Simulation summary

K3NS2O6·H2O (space group P-1) was studied in HSE06 hybrid DFT, where its calculated E_g^dir equals 6.61 eV and its calculated band gap including spin-orbit coupling equals 6.55 eV.
Within HSE06 hybrid DFT, Mg2SmH7 (space group P41212) (remark: 4f levels left out) is found to have a calculated E_g^dir of 3.56 eV.
Within HSE06 hybrid DFT, 2H-TaSe2 (space group P63/mmc) is found to have a calculated E_g^dir of 0.52 eV.
Within HSE06 hybrid DFT, BeCN2 (space group Cm) is found to have a calculated E_g^dir of 4.05 eV and a calculated band gap including spin-orbit coupling of 3.76 eV.
Within r2SCAN meta-GGA, AuPd2F8 (space group C2/m) is found to have a calculated E_g^dir of 0.74 eV and a calculated band gap including spin-orbit coupling of 0.62 eV.
RbAg2PSeS3 (space group Cm) was studied in r2SCAN meta-GGA, where its calculated E_g^dir equals 1.97 eV.
Ce2LaLiN4 (space group Cmcm) was studied in r2SCAN meta-GGA, where its calculated E_g^dir equals 1.35 eV.
Within HSE06 hybrid DFT, UPb2Rb3Se6 (space group C2/m) is found to have a calculated E_g^dir of 1.89 eV.
ZnHgTl2Cl6 (space group C2/m) was studied in HSE06 hybrid DFT, where its calculated E_g^dir equals 3.15 eV, its calculated band gap including spin-orbit coupling equals 2.86 eV and its calculated smallest direct gap including spin–orbit coupling (SOC) equals 3.14 eV.
SrB2O4 (space group P21/c) was studied in HSE06 hybrid DFT, where its calculated E_g^dir equals 8.09 eV and its calculated band gap including spin-orbit coupling equals 8.09 eV.
Within HSE06 hybrid DFT, CoTiLiH6 (space group F-43m) is found to have a calculated E_g^dir of 0.19 eV.
ZnFe2P2O8 (space group C2/c) was studied in r²SCAN+U, where its calculated E_g^dir equals 2.60 eV.
Within HSE06 hybrid DFT, C19H13Cl2NO2S (space group P-1) is found to have a calculated E_g^dir of 3.94 eV and a calculated band gap including spin-orbit coupling of 3.90 eV.
Cu2InIrO6 (space group C2/c) was studied in HSE06 hybrid DFT, where its calculated E_g^dir equals 1.25 eV.
ZnCaBaO3 (space group Cmcm) was studied in HSE06 hybrid DFT, where its calculated E_g^dir equals 4.36 eV and its calculated band gap including spin-orbit coupling equals 4.36 eV.
Within HSE06 hybrid DFT, RhCsF5 (space group Imma) is found to have a calculated E_g^dir of 2.65 eV.